Computed values

orthorhombic La2Ni2Zn (Immm, #71) by MACE-MPA-0 (machine-learned potential) => volume 20.7 Å³/atom